Calculations on gaseous Nb(NtBu)H3 (name: (tert-butylimido)trihydridoniobium) with G0W0@ωB97X-D3(BJ)//ωB97X-D3(BJ) (remark: not checked against measurements) yield an ionization energy of occupied level 1, counted from the highest, degenerate levels grouped of 10.0 eV, an ionization energy of occupied level 2, counted from the highest, degenerate levels grouped of 10.7 eV, an ionization energy of occupied level 3, counted from the highest, degenerate levels grouped of 11.4 eV, an ionization energy of occupied level 4, counted from the highest, degenerate levels grouped of 12.5 eV, an ionization energy of occupied level 5, counted from the highest, degenerate levels grouped of 12.7 eV and an ionization energy of occupied level 6, counted from the highest, degenerate levels grouped of 13.3 eV.
Calculations on Cl atom loss from gas-phase TaCl4(NiPr2)⁻ to give TaCl3(NiPr2)⁻ with ωB97M-V//ωB97X-D3(BJ) (remark: not checked against measurements; a ground state's spin is unsure; spin-contaminated) yield a dissociation energy D_0 of 4.54 eV.
With r2SCAN molecular dynamics, we obtain for the recoil ejection of MoBr from the surface of initially clean Mo(110) surface with Br at a coverage of 4.8 × 10¹⁴ cm⁻² (outward-normal kick to the whole MoBr group incl. shared ligands, 10 Mo-Mo and 2 Br-Mo bonds to the surface, Mo 2.13 Å below the highest atom, 0.84 nm² cell, 0 K, single trajectory at 9.63 eV recoil) a local moment μ(MoBr) (within atomic spheres, t = 171.67 fs) of 3.96 μ_B, a local moment μ(MoBr) (within atomic spheres, t = 231.67 fs) of 4.06 μ_B and a local moment μ(MoBr) (within atomic spheres, t = 327.67 fs) of 4.08 μ_B.
Calculations on niobium on the hafnium site (Nb_Hf) in cubic hafnium monocarbide (space group Fm-3m) with RPBE on r2SCAN geometries (remark: not checked against measurements) yield a solution energy of Nb relative to bulk Nb and bulk Hf of 0.55 eV.
Calculations on Si on C's site near the interface of nitrided SiO2 on the polar faces of 4H-SiC (0.7 Å into the 4H-SiC from interface 1, the Si face, (0001), of 4H-SiC against nitrided SiO2, at a site bonded to 4 Si) with DFT (r2SCAN) (remark: one site in one model; a metastable level in HSE06; includes a wider rearrangement of the stack; its rebonding leaves an atom further out short of a bond; not converged with the cell's size; the same calculation in HSE06 missed its lab check) yield a trap energy E_T − E_V for the +4/+3 transition, with E_V of 4H-SiC of 0.01 eV.
With DFT (r2SCAN), we obtain for tetragonal (P42/nmc) Hf0.5Zr0.5O2 co-doped with 9.38 at.% Al and 9.38 at.% V (cation basis) (σ = 0, single SQS configuration, Hf13Zr13Al3V3O64) (remark: the same calculation in r2SCAN+rVV10 missed its lab check; the tetragonal cell is distorted, and is tetragonal only on average) a tr(ε^S)/3 (static, relative) of 27.9, a lowest eigenvalue of the clamped static dielectric tensor of 18.5, an intermediate principal static κ at fixed strain of 27.3 and a maximum principal static dielectric constant, strain-clamped of 38.0.
With r2SCAN with HSE06 band edges, we obtain for the magnesium interstitial (Mg_i) in rhombohedral barium titanium oxide (remark: a lower state may be missing; a further charge may be stable) a highest thermodynamically stable charge state of 2 e and a q_min (lowest stable charge state) of 0.00 e.
With PBEsol on r2SCAN+rVV10 geometries, we obtain for a shorted capacitor of polar (Pca21) ZrO2 (001) between VO2-ended SrVO3(001) electrodes (8 cation planes thick, cubic perovskite SrVO3 strained to fit the film, abrupt single-domain model, polarization counted from cubic fluorite) (remark: the same calculation in HSE06 missed its lab check; the electrode is strained by up to 6.3%; an electrode reconstructed; sensitive to spin) a Φ_n (P pointing away from the interface) of 0.94 eV and a Φ_p (P pointing toward the interface) of 1.56 eV.
With r2SCAN+rVV10, we obtain for the etch step HBr(g) → Br (held as an anion, near the surface but with no covalent bond to it) + H (on 1 O) (HBr splitting its H-Br bond, starting over Ta and O) on Ta2O5 (amorphous, OH surface density 4.7/nm²) (supercell cross-section 1.27 nm²) (remark: not checked against measurements; one patch of a glass that a learned potential made; the surface is metastable, as it has a lower form) a ΔE_ads prior to reaction (< 0 when bound) of -0.44 eV and an E_rxn (product minus isolated reactants) of -1.01 eV.
Calculations on the reaction Si-H* + InMe3 → Si-InMe2* + CH4 (ligand exchange on a hydrogen-ended surface) on 4H-SiC(0001), with one H on each top Si atom (0.98 nm² cell) with HSE06-D3(BJ)//r2SCAN+rVV10 with a ωB97M-V cluster correction (remark: not checked against measurements; on the hexagonally stacked one of this polytype's two terraces) yield a ΔE_ads of the pre-reaction complex (negative when bound) of -0.56 eV, an E(separated products) − E(separated reactants) of -1.01 eV, a reaction energy from isolated reactants to adsorbed products (before desorption) of -1.18 eV and an energy cost of releasing the product molecule from the surface into the gas phase of 0.17 eV.
With r2SCAN+rVV10, we obtain for a slab model of the orthorhombic Pca21 ZrO2 (101) surface (free-standing, 8 cation layers) (polar axis ∥ c, double-sided HF adsorption at 1 per 37 Å² per face) (remark: not checked against measurements; it may have no barrier to the lower form; only metastable) a mean bond length of F bound to 1 cation (at the polarization's negative face) of 1.91 Å, a mean Bader charge of F bound to 1 cation (at the polarization's negative face) of -0.70 e, a mean bond length of oxygen with 2 cation neighbours on the negatively polarised face of 1.96 angstrom, an average Bader charge of O bonded to 2 cations at the negative polar face of -1.23 e, a mean bond length of oxygen with 3 cation neighbours on the negatively polarised face of 2.13 angstrom and an average Bader charge of O bonded to 3 cations at the negative polar face of -1.32 e.
With RPBE on r2SCAN geometries, we obtain for V_Pd migration in hexagonal dipalladium silicide (space group P-62m) (self-diffusion, X-rich limits taken at the pure elements or where vacancies form spontaneously, without other compounds of the system) (remark: the same calculation in r2SCAN missed its lab check; diffusion in real samples may be far faster) an E_a for diffusion, equilibrium c_v, Pd-rich of 2.25 eV and an E_a for diffusion, equilibrium c_v, Si-rich of 1.26 eV.
With DFT (r2SCAN), we obtain for wurtzite Zn0.67Mg0.33O with Ga on 4.17% of the cation sites and compensating vacancies on 2.08% of the cation sites (stress-free, one quasi-random Zn29Mg16Ga2O48 cell) (remark: the same calculation in HSE06 missed its lab check) a calculated bandgap energy (counting any defect levels) of 1.6 eV.
Calculations on an ordered monolayer of the amine C18H39N (R-NH2 → RNH2*, R = octadecyl) on bare Ni(111) (5.5 molecules per nm², 2 per cell) with rev-vdW-DF2 (remark: not checked against measurements; uncertain by about 0.2 μB) yield a change in spin moment of the ferromagnetic slab upon adsorption of -0.2 μB per molecule.
Calculations on Ga on As's site near the interface of Al2O3 on As-terminated GaAs(001) (9.4 Å into the GaAs from interface 2, the lower As-terminated (001) face of GaAs against Al2O3, at a site bonded to 4 Ga) with hybrid DFT (HSE06) (remark: one site in one model; not converged with the cell's size; this method missed its lab check) yield an E_T,vert(-1→-2) − E_V(GaAs) of 0.96 eV, a relaxation energy after the vertical transition from charge -1 to -2 of 0.23 eV, an E_T,vert(-2→-1) − E_V(GaAs) of 0.53 eV, a relaxation energy after the vertical transition from charge -2 to -1 of 0.21 eV and a 1D configuration coordinate offset ΔQ, charge states -1/-2 of 2.4 amu^½ Å.
Calculations on randomly placed W atoms on Ni sites in NiSi (space group Pnma) (12.0 per 100 lattice sites, or 24% of the Ni sites, atoms at rest, averaged over directions) with r2SCAN + Kubo-Greenwood on PBEsol geometries (remark: a cell changed shape, which a film might not allow) yield a residual resistivity ρ_0 of 207 μΩ cm and a specific residual resistivity of the defects ρ_0/c of 17 μΩ cm per % of sites.
With r2SCAN on HSE06 geometries, we obtain for a scandium–vacancy defect pair (Sc_Hf–V_O) in baddeleyite-type hafnium dioxide (charge +2, spin 1/2, on the O site with 3 Hf at a mean 2.08 Å, about C1 symmetry, nucleus: O with 3 Hf at 2.04 to 2.19 Å, 2.56 Å from the atom with the most spin) (remark: in a test radical the isotropic part was over 25% off the all-electron value) a ¹⁷O Fermi contact term of -24.1 MHz and an anisotropic part b of the ¹⁷O hyperfine interaction (A∥ = a_iso + 2b) of -19.7 MHz.
With rev-vdW-DF2, we obtain for dissociation of adsorbed Al(iPr-amd)(CH3) into adsorbed Al(CH3) and adsorbed iPr-amd on Al-terminated NiAl(100) (iPr-amd: N,N'-diisopropylacetamidinate) (remark: this method puts whole depositions too far uphill) a reaction energy E_rxn, non-interacting separate adsorbates of -0.45 eV.
Calculations on the reaction Rh(MeCp)(chd)* → Rh(chd)* + (MeCp)* on Rh(111) precovered with 10.2 H per nm² (1.57 nm² cell, chd: 1,3-cyclohexadiene) with rev-vdW-DF2 (remark: this method missed its lab check on clean surfaces' barriers; the path may rise further; only an estimate, as no saddle converged) yield an energy barrier for the surface reaction from the adsorbed initial state of 0.53 eV.
With hybrid DFT (HSE06), we obtain for a phosphorus–phosphorus defect pair (P_Si–P_Si) in beta-trisilicon tetranitride (N↑ − N↓ equivalent to 1 μB at q = +1 and 0 μB at q = 0, higher-lying local minimum at q = +1) (remark: it has rearranged away from the named sites; one charge is never the lowest (negative U); such barriers missed their lab check, and real ones can be far lower) a Marcus activation energy for electron capture by the defect in charge state +1 of 1.29 eV, a ΔE_b for hole capture, q = 0 (classical, from potential energy curves along the configuration coordinate) of 0.06 eV and a hole capture barrier from Marcus theory (initial charge state 0) of 0.02 eV.
Calculations on a free-standing 0.45 nm thick (100) film of TaC (space group Fm-3m) (2 atomic layers) with DFT (r2SCAN) yield a g(E_F), electronic density of states per atom at the Fermi level of 0.363 states/(eV atom).
Calculations on Mg on Ga's site next to a vacancy of Ga in β-Ga2O3 (space group C2/m) (on the Ga site with 4 O neighbours at a mean 1.84 Å and the Ga site with 6 O neighbours at a mean 2.00 Å, net spin 2 μB at charge -2 and 1 μB at charge -3, in a metastable form at charge -3) with HISS + one-dimensional multiphonon theory with HSE06 coupling (remark: the pair isn't bound at some charges; the host also self-traps holes; its two charges lie on unlike sites; from an extrapolated curve; other routes probably dominate; such values missed their lab check badly, and real capture can be far faster) yield a direct multiphonon hole capture cross-section at 300 K, charge state -3 of 6.5e-20 cm².
With DFT-PBEsol, we obtain for polar orthorhombic HfO2 (space group Pca2_1) with 3.12% of the cations replaced by Ca and 3.12% by Mo (stress-free, one Hf30CaMoO64 SQS, monodomain, 1 = long axis, 3 = polarization direction with fluorite as the nonpolar reference) (remark: not checked against measurements) a piezoelectric tensor element e33 of -1.39 C/m2, a piezoelectric tensor element e31 of -2.00 C/m2, a piezoelectric tensor element e32 of -1.53 C/m2, a piezoelectric tensor element e15 of -0.27 C/m2 and a piezoelectric tensor element e24 of 0.71 C/m2.
With r2SCAN+rVV10, we obtain for a Janus monolayer of SnS-type Sn2SeTe with the SnSe half above and the SnTe half below (geometry optimization started from a polar phase) (remark: not checked against measurements) a valence-band maximum (VBM) referenced to the upper vacuum level, located 0.80 of the way along Γ→X of -4.315 eV and a conduction band minimum at 0.84 of the way along Γ–Y relative to the top vacuum level of -3.292 eV.